DFT results

At the DFT-LDA level, SnP3 (tin triphosphide) [Pmm2, orthorhombic] shows an electronic density of states near the Fermi level (within about 0.2 eV) of 0.375 states/eV per atom.
At the optPBE-vdW level, Si5C2Ge3 [R3m] (at 4 GPa) shows an electronic density of states near the Fermi level (within about 0.2 eV) of 0.136 states/eV per atom.
According to MS0, Ta3W2Ru [P3m1, trigonal] has an electronic density of states near the Fermi level (within about 0.2 eV) of 0.483 states/eV per atom.
At the HSE level, WCu2Ni [Pmmm] (on the lattice of WPt2Ni) shows an electronic density of states near the Fermi level (within about 0.2 eV) of 0.551 states/eV per atom and an avg. Fermi velocity vF of 3.918 10⁵ m/s.
According to HSE, TiRu2Pt2Al3 [P4mm] has an electronic density of states near the Fermi level (within about 0.2 eV) of 0.210 states/eV per atom.
According to HSE12, SrPd2SiP [I4mm] has an electronic density of states near the Fermi level (within about 0.2 eV) of 0.302 states/eV per atom.
At the HSE12s level, SrLaPdIn [F-43m, cubic] shows an electronic density of states near the Fermi level (within about 0.2 eV) of 0.653 states/eV per atom and an avg. Fermi velocity vF of 4.290 10⁵ m/s.
At the GGA-PBEsol level, ZrReSi [P-62m, hexagonal] shows an electronic density of states near the Fermi level (within about 0.2 eV) of 0.290 states/eV per atom.
At the BEEF-vdW level, TiPtZnIn [F-43m, cubic] (using the TiNiZnIn cell parameters) (remark: doubtful: the average over energy may be far from the value at the Fermi level itself, and can even change the other way) shows an electronic density of states near the Fermi level (within about 0.2 eV) of 0.572 states/eV per atom.
At the DFT-LDA level, TiAg2Al [Fm-3m] shows an electronic density of states near the Fermi level (within about 0.2 eV) of 0.569 states/eV per atom and an avg. Fermi velocity vF of 3.996 10⁵ m/s.
According to HSE, Ni5Al3 [Cmmm, orthorhombic] has an electronic density of states near the Fermi level (within about 0.2 eV) of 0.236 states/eV per atom.
At the WC level, BaAgZnIn [R3m] shows an electronic density of states near the Fermi level (within about 0.2 eV) of 0.745 states/eV per atom and an avg. Fermi velocity vF of 3.977 10⁵ m/s.